Computed values

Crystal; Theory; Remark; Result
diffusive transport of fluorine in the bulk of rhodium; DFT (PBEsol); the same calculation in r2SCAN missed its lab check; "energy of substitutional F above the most favourable F configuration there 0.00 eV; relative energy of the substitutional F–vacancy pair on Rh sites, referenced to the most stable F state there 0.96 eV; energy penalty for interstitial occupancy by F relative to its most stable state there 1.62 eV"
F diffusion within the Σ5 symmetric tilt grain boundary with (310) boundary plane and [001] tilt axis in fcc Cu; RPBE; the same calculation in r2SCAN missed its lab check; "energy of substitutional F above the most favourable F configuration there 0.00 eV; relative energy of the substitutional F–vacancy pair on Cu sites, referenced to the most stable F state there 0.38 eV; energy penalty for interstitial occupancy by F relative to its most stable state there 0.20 eV"